Simulation summary

Compound, Space group, Case, Functional, Remark, Result
adsorbed RhCl(CO)2 on Rh(111), -, -, optB88-vdW//rev-vdW-DF2, the same calculation in rev-vdW-DF2 missed its lab check on binding energies, harmonic free energy of adsorption at 10 Pa (200 °C) -2.13 eV; harmonic free energy of adsorption at 10 Pa (300 °C) -1.84 eV; harmonic free energy of adsorption at 10 Pa (400 °C) -1.56 eV
amorphous TiO2 with 4.1 OH/nm², -, "H2O adsorbed on a full inhibitor layer of 3-hexyne (bound by hexyne + H* → C6H11*; 2.7 per nm²), 1.46 nm² of surface per supercell", HSE06-D3(BJ)//r²SCAN+rVV10, r2SCAN+rVV10 missed its lab check on layers' densities and losses; one patch of a glass that a learned potential made, molecular adsorption energy (negative if bound) -0.78 eV
hexagonal SiC (carborundum), "P63mc, No. 186", "interstitial H at the core of the basal 30° Shockley partial dislocation with Si core atoms, 4H polytype, Burgers vector 1/3⟨1-100⟩, line along ⟨11-20⟩, glide plane (0001), core structure: glide set, with its core atoms paired along the line, one defect per 12.3 Å of line", HSE06 on r²SCAN geometries, the same calculation in r2SCAN missed its lab check in Si, "binding energy to the dislocation (positive if they attract, charge +1) 1.43 eV; binding energy to the dislocation (positive if they attract, charge -1) 0.28 eV"
Nd-doped rutile TiO2 with 2 Nd replacing Ti and 1 O vacancy per 12 formula units, -, "configuration: lowest energy found, geometry: stress-free, space group: P1, axes: ideal rutile with a ≤ b, single domain, 0 K, fixed strain", LDA, "the same calculation in r2SCAN+rVV10 missed its lab check; the rutile cell is partly reconstructed; the rutile cell can't hold a distortion that may lower it; the cell is polar, so this may be a frozen ferroelectric's response; undoped rutile TiO2 comes out much too soft", mean static permittivity 45.7; static permittivity along a 48.1; static permittivity along b 54.6; static permittivity along c 34.4